Simulation summary

Al2GaIn3P3Sb2As (No. 146) by r2SCAN -> heat of formation -0.29 eV/atom
Cu3Ni7 (No. 12) by PET-OMat-S (machine-learned potential) -> volume 11.0 Å^3/atom
Cu3Ag7 (No. 123), (110) surface, slab thickness = 8.1 Å by r2SCAN -> work function φ 4.24 eV
Ca2Pt4ZnSn3 (P-4m2), neutral Pt interstitial, 30-atom cell, from the pure elements by PBEsol -> formation energy 0.44 eV
ordered Fe2Ga0.5Al2.5 (No. 123), (110) surface, slab thickness = 4.1 Å by r2SCAN (remark: doubtful: it includes the strain energy of another functional's geometry) -> surface energy per unit area 1.18 J m-2
Fe2BaP2O8 (No. 148) by LDA -> magnetization M 0.62 μ_B/atom
In2Pd (No. 225), (111) surface, slab thickness = 14.7 Å by HSE06 -> average DOS within approximately ±0.2 eV of the Fermi level 0.320 states/eV per atom
Hf2AgPdCu2 (I4/mmm) by HSE06 -> calculated band gap 0.00 eV
Mo5RuAgAl (Pmm2), neutral O interstitial, 32-atom cell, from the pure elements by HSE06 (remark: doubtful: it includes the strain energy of another functional's geometry) -> formation energy -1.11 eV
Mg2Sr3 (No. 127), substitutional barium impurity at the strontium site (4-fold site), substituted fraction x = 1/18 by r2SCAN (remark: doubtful: the k-mesh, or the interpolation on it, may be too coarse) -> cell parameter a 9.229 Å, c-axis lattice parameter 5.048 Å, mean dopant-site bond length (CN = 4) 3.717 Å
Ta5C2N3 (No. 8), neutral missing tantalum atom (site 1 of 5), 30 atoms per supercell by PBEsol -> average DOS within approximately ±0.4 eV of the Fermi level 0.421 states/eV per atom
Sn2CdS3 (I4/mmm) by LDA -> average DOS within approximately ±0.4 eV of the Fermi level 0.103 states/eV per atom